Computed values

1. gas-phase reaction RhCl(PF3)2 + N2H4 → Rh(NH2NH)(PF3)2 + HCl: ωB97M-V//ωB97X-D3(BJ) (remark: this method missed its lab check on transition metals' reaction enthalpies) enthalpy change from reactants to products at 298 K -4.7 kJ mol⁻¹, Gibbs free energy of the products relative to the reactants at 100 °C and 1 bar 4.4 kJ mol⁻¹, Gibbs free energy of the products relative to the reactants at 200 °C and 1 bar 6.7 kJ mol⁻¹, Gibbs free energy of the products relative to the reactants at 300 °C and 1 bar 8.7 kJ mol⁻¹, Gibbs free energy of the products relative to the reactants at 400 °C and 1 bar 10.6 kJ mol⁻¹
2. the gas-phase dissociative electron attachment e⁻ + In(OH)3 → In(OH)2 + OH⁻: r2SCAN-D4//ωB97X-D3(BJ) (remark: not checked against measurements) 0 K thermochemical threshold energy 1.70 eV
3. Co(acac)3 adsorbed on Al/Co-terminated CoAl(110), acac: acetylacetonate: optB88-vdW//rev-vdW-DF2 (remark: the same calculation in rev-vdW-DF2 missed its lab check) adsorption energy E_ads (negative = bound) -2.21 eV, formation energy relative to Co(s), CH4(g), H2O(g) and H2(g) 13.10 eV
4. SnCl4 + Si2H6 → SnHCl3 + SiH3SiH2Cl (gas-phase ligand exchange): transition-state theory with Eckart tunneling on PBE0-D3(BJ)//ωB97X-D3(BJ) (remark: not checked against measurements) log10 k_HPL at 100 °C (k in cm³/molecule/s) -29.8, log10 k_HPL at 200 °C (k in cm³/molecule/s) -26.5, log10 k_HPL at 300 °C (k in cm³/molecule/s) -24.2, log10 k_HPL at 400 °C (k in cm³/molecule/s) -22.7
5. Ga2O3 in the amorphous state, O atom (bonded to 3 Ga; 2.81 Å from the defect) at interstitial H (charge -1; as H on metal; nearest metals Ga at 1.6 Å, Ga at 1.9 Å, Ga at 2.8 Å, Ga at 2.9 Å and Ga at 2.9 Å): LAK on r2SCAN geometries (remark: such values missed their lab check; a learned potential made the glass; usually not the lowest form at this charge) oxygen-17 quadrupolar coupling C_Q 3.08 MHz
6. amorphous Al2O3 surface at a coverage of 7.2 OH per nm², Cl atom (in HCl, which has no bond to the surface; bonded to H) of reacted PCl3 (split into Cl2P (on O) and HCl (with H from the slab, with no bond to the surface)), surface concentration Γ = 0.90 nm⁻²: r2SCAN ΔSCF on r2SCAN+rVV10 geometries (remark: not checked against measurements; one small patch, and a learned potential made the glass; the surface is metastable, as it has a lower form; other products may be lower) ΔBE(Cl 2p3/2) vs. Cl bonded to P in PCl3(g) -0.34 eV, initial-state Cl 2p3/2 chemical shift referenced to P-bonded Cl in the free PCl3 molecule -0.37 eV, Cl 2p3/2 final-state shift (screening part only) vs. P-bonded Cl in PCl3(g) 0.03 eV
7. isolated S⁰–As⁰ atom pair, pair energy minus the sum of the isolated-atom energies, lowest state found: scalar-relativistic PBE0 (remark: not checked against measurements) interatomic potential at 0.5 Å 1051.2 eV, interatomic potential at 0.6 Å 580.3 eV, interatomic potential at 0.7 Å 334.8 eV, interatomic potential at 0.8 Å 206.5 eV, interatomic potential at 0.9 Å 133.5 eV, interatomic potential at 1 Å 87.83 eV
8. reaction Sc(acac)3* + H* → Sc(acac)2* + Hacac* on Al/Sc-terminated Al3Sc(111), Hacac: acetylacetone (enol), acac: acetylacetonate: harmonic transition-state theory on optB88-vdW//rev-vdW-DF2 (remark: the same calculation in rev-vdW-DF2 missed its lab check on barriers; DFT didn't follow the whole path) log10 of the site-normalized forward rate constant in s⁻¹ at unit coverages, 200 °C -8.3, log10 of the site-normalized forward rate constant in s⁻¹ at unit coverages, 300 °C -4.5, log10 of the site-normalized forward rate constant in s⁻¹ at unit coverages, 400 °C -1.8, log10 of the backward rate constant in site⁻¹ s⁻¹ at 300 °C and unit coverages 7.6
9. amorphous oxide with a metal composition of In:Ga:Zn = 1:1:4, O atom (neighbours Zn at 1.89 Å (which has 3 O), Zn at 1.99 Å (4 O), In at 2.22 Å (4 O), In at 2.35 Å (6 O); 2.11 Å from the defect) at an O vacancy holding one H (charge 0; as H on metal; the missing O was bonded to 2 In and 2 Zn; nearest metals In at 1.9 Å, In at 2.2 Å, Zn at 2.3 Å, Zn at 2.5 Å and In at 3.5 Å): HSE06 on r2SCAN geometries (remark: a learned potential made the glass; it may ionize in a larger cell; this form is never the stable one in HSE06) Ns↑ − Ns↓ in the atom's PAW sphere 0.005 electrons, atomic p spin population (PAW sphere) 0.060 electrons
10. a-SiO2 with a surface OH coverage of 4.1 per nm², reaction imidazole → N2C3H3* + H* (by N-H scission, opening one of the surface's Si-O bonds), supercell area of 1.45 nm²: optB88-vdW//r2SCAN+rVV10 (remark: not checked against measurements; one patch of a glass that a learned potential made; the slab has a lower form) ΔEr for forming the adsorbed products from the non-interacting reactants -0.21 eV
11. Zr3N4 in Pnma: r2SCAN+rVV10//rev-vdW-DF2 (remark: not checked against measurements) harmonic-phonon reaction enthalpy for formation from solid Zr and N2 gas (298 K, 1 bar) -1.883 eV per atom
12. a free-standing (111) film of 5 cation layers cut from polar orthorhombic (Pca21) HfO2, polar axis c, with 3 NH3 taken up on each face per 45 Å² cell: r2SCAN+rVV10 (remark: not checked against measurements) effective coordination number (ECoN) of cation layer 1 from the positive polar face 6.3, effective coordination number (ECoN) of cation layer 2 from the positive polar face 6.7, effective coordination number (ECoN) of cation layer 3 from the positive polar face 6.7, effective coordination number (ECoN) of cation layer 4 from the positive polar face 6.7, effective coordination number (ECoN) of cation layer 5 from the positive polar face 6.6
13. antiparallel bilayer HfSe2 halfway between the AbC AcB and AbC BaC stackings, ε_biaxial = +2%, registry given bottom first, anions in caps: optB86b-vdW (remark: not checked against measurements; sensitive to the choice of valence shells) relative stacking energy (AbC AcB set to zero) 13.61 meV per unit cell, distance from the top atomic plane of the lower layer to the bottom atomic plane of the upper layer 3.211 Å
14. HfZrO4 in P21, lanthanum-on-hafnium substitution (LaHf), chemically ordered alloy: HSE nearest-neighbor La-O distance (charge state +1) 2.29 Å, magnitude of the La displacement from its lattice site for defect charge +1 0.23 Å, nearest-neighbor La-O distance (charge state -1) 2.22 Å, magnitude of the La displacement from its lattice site for defect charge -1 0.14 Å
15. gaseous RhMe(CO)4, name: tetracarbonyl(methyl)rhodium: ωB97M-V//ωB97X-D3(BJ) multiplicity of the most stable spin state 1
16. porous organosilicate glass (SiCOH) with two methyl groups to three Si (modelled as Si27C18O45H54), reaction Si-CH3 + H2O → Si-OH + CH4 of one molecule with one Si-CH3 bond, at one 1.83 Å bond picked for a low transition state, with the attacked Si bonded to 3 O and 1 C, and the leaving C to 3 H and 1 Si at angles of 110°, 110° and 112° to the bond: PBE0-D3(BJ) on r2SCAN+rVV10 geometries (remark: not checked against measurements; the glass is a bond-switching model) energy of the pre-reaction complex relative to the gas-phase molecule and the bare glass -0.33 eV
17. GaAs in F-43m, (111)[11-2] shear at a constant hydrostatic pressure of 8 GPa, other stress components relaxed, stress and strain relative to the hydrostatic state: r²SCAN (remark: not checked against measurements) ideal shear strength (first maximum of the true stress) 5.42 GPa, critical engineering shear strain at the stress peak 28 %
18. wurtzite AlN, niobium-on-aluminum substitution (NbAl): DD-RSH-CAM (remark: less sure for a partly filled d or f shell; a charge may not be stable) double acceptor level (1-/2-) above Ev 6.21 eV, double acceptor level (1-/2-) below Ec 0.18 eV
19. gas-phase reaction Sc(NHMe)3 → ScH(NHMe)2 + HN=CH2: ωB97M-V//PBE0-D3(BJ) (remark: not checked against measurements) reaction enthalpy change, ΔH_rxn (298 K) 205.0 kJ mol⁻¹, reaction Gibbs energy, ΔrG, at T = 298 K and p = 1 bar 159 kJ mol⁻¹, reaction Gibbs energy, ΔrG, at T = 500 K and p = 1 bar 126 kJ mol⁻¹, reaction Gibbs energy, ΔrG, at T = 700 K and p = 1 bar 93 kJ mol⁻¹
20. rutile-structured TiO2 with Ti-site co-substitution of 1 Al and 1 Sb per 8-f.u. supercell, lowest-energy configuration found, zero stress, space group Imm2: r2SCAN+rVV10 (remark: not checked against measurements) O-projected weight of the valence band edge 0.98, Ti contribution to the conduction band minimum 0.79, O contribution to the conduction band minimum 0.13, Sb contribution to the conduction band minimum 0.06
21. adsorbed CHCN on Co(0001): rev-vdW-DF2 (remark: this method missed its lab check) energy of formation from CH4(g), NH3(g) and H2(g) 3.26 eV
22. dissociation of adsorbed CHNH2 into CHNH* and H* on Si-terminated NiSi2(111): rev-vdW-DF2 (remark: this method missed its lab check) forward activation barrier from the adsorbed reactant 0.75 eV
23. gaseous RuBr2(CO)3⁺, doublet, cation of: dibromotricarbonylruthenium: ωB97X-D3(BJ) ZPE correction 0.766 eV
24. Ca- and Ta-codoped o-ZrO2 (Pca2₁), Ca at 3.12% and Ta at 6.25% of the cation sublattice, stress-free, one Zr29Ta2CaO64 SQS, most favourable unconstrained ferroelectric reversal path identified in a cell of 32 f.u.: GGA-PBEsol (remark: not checked against measurements) ferroelectric switching energy barrier 34.4 meV per formula unit
25. InGaZnO4 in the amorphous state, O atom (bonded to 3 In and 1 Ga; 3.35 Å from the defect) at an O vacancy holding one H (charge +1; as H on metal; the missing O was bonded to 3 In and 1 Zn; nearest metals Zn at 1.8 Å, In at 2.1 Å, In at 2.4 Å, In at 2.5 Å and Ga at 3.6 Å): HSE06 on r2SCAN geometries (remark: such values missed their lab check; a learned potential made the glass) oxygen-17 quadrupolar coupling C_Q 2.07 MHz
26. zircon-type HfSiO4, fluorine-on-oxygen substitution (FO), charge 0, spin 1/2, about Cs symmetry, nucleus: O with 1 Si at 1.62 Å and 2 Hf at 2.10 to 2.30 Å, 1.62 Å from the atom with the most spin, mean of 2 alike: PBEsol on HSE06 geometries (remark: this charge is never the stable one) Fermi contact hyperfine coupling a_iso of ¹⁷O -37.8 MHz, ¹⁷O dipolar hyperfine coupling T (A∥ = a_iso + 2T) -7.90 MHz, net unpaired spin inside the atomic Voronoi polyhedron 0.052 electrons
27. bare Si(100) slab with p(2×2) dimer buckling, Cl atom (bonded to S, and to Si of the surface; one of 2 alike) of intact adsorbed SOCl2, surface concentration Γ = 0.85 nm⁻²: r2SCAN ΔSCF on r2SCAN+rVV10 geometries (remark: not checked against measurements; at best metastable, as a reacted form is lower; a bond of the surface opens) initial-state Cl 2p3/2 chemical shift referenced to S-bonded Cl in the free SOCl2 molecule 0.35 eV
28. the aqueous cleavage of the Ga-O bond of Ga(OH)2(H2O)-OZn(OH)(H2O)2 (a cluster model of an oxide of In, Ga, Zn or Sn, such as IGZO or ITO) by H3PO4, 3 further explicit waters, etchant at 1 mol/L, a path on which the metal first binds the new group: ωB97M-V/C-PCM//B3LYP-D4 (remark: this method missed its lab check; includes the metal's uptake of water; the metal may hold too few waters; forms with a further bridge, which can be much lower, were left out) Gibbs free energy of the reactant complex relative to the separated reactants at 25 °C -42.1 kJ mol⁻¹, free energy of the Ga–O bond-forming transition state TS1 relative to the isolated reactants at 25 °C -5.3 kJ mol⁻¹, intermediate free energy referenced to the free reactants (bond not yet broken, entering group other than water bonded to the metal, 25 °C) -46.0 kJ mol⁻¹, Gibbs energy of the Ga–O cleavage transition state (TS2) at 25 °C measured from the reactants at infinite separation -7.6 kJ mol⁻¹, free energy of the product complex with respect to the isolated reactants at 25 °C -39.5 kJ mol⁻¹
29. bulk LaCl3 in P63/m, etch reaction LaCl3(s) + CH3COOH(g) → LaCl2(CH3COO)(g) + HCl(g): HSE06-D3(BJ)//r2SCAN+rVV10 (remark: only r2SCAN+rVV10 has a lab check's verdict) net reaction energy per atom removed 3.38 eV
30. wurtzite AlN with Mg on 25% of the cation sites and Ta on 12.5% of the cation sites, (0001) film at -2% biaxial strain, one quasi-random Al30Mg12Ta6N48 cell: LDA (remark: not checked against measurements) a-axis length 3.137 Å, c-axis lattice parameter 5.101 Å
31. elementary step SiH3N(C(CH3)(NCH3))(CH3)* → SiH3* + Me-amd* on the (10-15) surface of ruthenium, Me-amd: N,N'-dimethylacetamidinate: RPBE//rev-vdW-DF2 (remark: it probably has a faster way to split; further bonds break past the saddle) forward activation barrier from the adsorbed reactant 0.84 eV, ETS − E(gas-phase reactant) -1.65 eV
32. elementary step Al(CH3)2Cl* → Al(CH3)Cl* + CH3* on RhAl(110) with mixed Al/Rh termination: optB88-vdW//rev-vdW-DF2 (remark: the same calculation in rev-vdW-DF2 missed its lab check) forward activation barrier from the adsorbed reactant 0.01 eV, ETS − E(gas-phase reactant) -1.56 eV